Simulation summary

## Li4SrN2 [I41/amd], electrons in the conduction band
HSE06 + SOC results
Seebeck coefficient at 600 K and a carrier concentration of 1e+18 cm⁻³: -430 uV/K
Seebeck coefficient at 600 K and a carrier concentration of 1e+19 cm⁻³: -238 uV/K
Seebeck coefficient at 600 K and a carrier concentration of 1e+20 cm⁻³: -88 uV/K

## pyrite-type PtSb2 [Pa-3], electrons
HSE06 + SOC results
max. power factor/τ (Seebeck magnitude ≥ 100 μV/K, T = 300 K): 9.9 ×10¹⁰ W/(m K² s)
max. power factor/τ (Seebeck magnitude ≥ 100 μV/K, T = 600 K): 36 ×10¹⁰ W/(m K² s)

## Li3Y(BO3)2 [P21/c], at 600 K
r2SCAN results
median mean free path of heat-carrying phonons: 9.4 nm
median group velocity of heat-carrying phonons: 3.4 km s⁻¹
median τ of heat-carrying phonons: 2.6 ps

## GeRuTe [P21/c]
r2SCAN results
remark: without LO-TO splitting
ω_max(Γ): 258 1/cm

## Ca3Ga2Sn2SiO12 [I41/acd]
r2SCAN results
remark: without LO-TO splitting
ω_max(Γ): 939 1/cm

## BaCuIn2Sn [I4mm]
r2SCAN results
temperature coefficient of resistance (TCR) at 300 K: 0.34 % per K
specific electrical resistance at 77 K: 4.6 micro-ohm cm
lowest 8 nm nanowire resistivity among the three axes at 300 K: 37 micro-ohm cm
current-weighted average electron MFP ⟨ℓ⟩ at 300 K: 9.6 nm
Drude relaxation time at 300 K: 11 fs
electronic thermal conductivity κe at 300 K estimated using the Wiedemann-Franz law: 33 W m-1 K-1

## Ba4P2O [Cmce]
r²SCAN + SOC results
remark: The undoped crystal's own electrons and holes change the coefficient by 10 μV/K or more up to 10¹⁸ per cm³ at 900 K, and the second set's often at heavier doping and lower temperature too. Those values hang on the gap, and on giving electrons and holes the same relaxation time. r2SCAN usually makes a gap too narrow. HSE06 gives these bands a gap of 1.58 eV
carrier concentration n = p in the undoped material at 900 K: 7.8e+16 cm⁻³

## Sr3Ge2O7 [I4/mmm], at 600 K
r2SCAN results
lattice component of thermal conductivity (κl): 4.0 W m-1 K-1
monoisotopic lattice thermal conductivity: 4.0 W m-1 K-1
κL at 100 nm grain size: 3.3 W m-1 K-1
lattice contribution to the thermal diffusivity: 1.2 mm²/s
isochoric volumetric heat capacity: 3.21 MJ/(m³ K)
heat-capacity-weighted phonon–phonon linewidth in per cent of frequency: 5.9